Computed values

| formula | symmetry | case | functional | remark | result |
|---|---|---|---|---|---|
| gaseous IrMe(CO)3 | - | name: tricarbonyl(methyl)iridium | binary-encounter-Bethe (BEB) theory on Hartree-Fock orbitals with an ωB97M-V threshold | not checked against measurements; Hartree-Fock's electronic state may differ from DFT's | peak total electron-impact ionization cross section 16.3 Å²; electron energy at the peak of the ionization cross section 85 eV |
| tungsten silicide | I4/mmm | C11b structure, in tension along [110], other stresses relaxed | r²SCAN | past the first instability in r2SCAN | strain energy (at 12.5% tensile strain) 227.1 meV/atom; strain energy (at 15% tensile strain) 305.8 meV/atom; strain energy (at 17.5% tensile strain) 389.3 meV/atom; strain energy (at 20% tensile strain) 475.7 meV/atom; strain energy (at 22.5% tensile strain) 563.3 meV/atom; strain energy (at 25% tensile strain) 650.7 meV/atom |